- tetragonal MoN4Na2Si (I-4), (001) in-plane biaxial strain of +4.5%: HSE06 calculated VBM–CBM gap 3.44 eV
- SnPt4S10 (C2/m), at 3 GPa: r2SCAN+D3(BJ) atomic volume 18.2 A^3/atom
- trigonal CGaMoRe (P-3m1): PET-OMat-S (machine-learned potential) c44 91.36 GPa, ν_VRH 0.343, polycrystalline longitudinal sound velocity 4.853 km/s, S-wave velocity of the polycrystalline material 2.370 km/s, elastic Debye temperature θD 335.7 K
- CrVO4-type O4PV (Cmcm), ++−− spin pattern: PBEsol magnetization M 0.00 μB/atom
- K2Au (P6/mmm), on the lattice of K2Cu: AM05 density of states within about 0.2 eV of the Fermi energy 0.328 states/eV per atom, ⟨vF⟩ 7.161 10⁵ m/s, c11 19.14 GPa, c12 19.76 GPa, c13 3.06 GPa, c33 25.69 GPa
- monoclinic cesium diuranate (C2/m), +2.25% biaxial strain in (001), no Poisson relaxation: PET-OMat-S (machine-learned potential) total energy per atom referenced to zero strain 11.65 meV atom⁻¹, mean biaxial stress (tension positive) 3.776 GPa
- W5Si3 (I4/mcm), at 12 GPa: optB88-vdW density of states within about 0.4 eV of the Fermi energy 0.533 states/eV per atom
- Sc6S2OSe6 (Imm2), -2.4% biaxial strain in the (001) plane: r2SCAN total energy per atom referenced to zero strain 3.402 meV atom⁻¹, mean biaxial stress (tension positive) -0.723 GPa
- tetragonal magnesium sulfide (P42/mnm): BEEF-vdW calculated minimum direct band gap 3.547 eV
- trigonal AlAs2In2Sb (P-3m1): r2SCAN heat of formation -0.13 eV/atom
- monoclinic AgHgKS2 (C2/m), (010) in-plane biaxial strain of +1.5%: r2SCAN electron effective mass 0.23 m₀
- tetragonal AsGaS4 (I-4): SCAN+rVV10 (remark: doubtful) mh* (harmonic average over directions) 0.888 m₀
- CaWSe4 (P2/c): HSE06 heat of formation -0.75 eV/atom
- TlNiAlF6 (P312), +3.6% biaxial strain in the (0001) plane: PBEsol+U magnetization M 0.22 μB/atom
- GeMg4O5 (I4/mmm), at 20 GPa: HLE17 (remark: doubtful) index of refraction at 589 nm 2.106, extinction coefficient k at 589 nm 0.377
- CaPdGa (P21/c), +3% biaxial strain in the (100) plane, other dimensions held: r2SCAN density of states within about 0.4 eV of the Fermi energy 0.393 states/eV per atom, total energy per atom referenced to zero strain 13.26 meV atom⁻¹, mean biaxial stress (tension positive) 3.125 GPa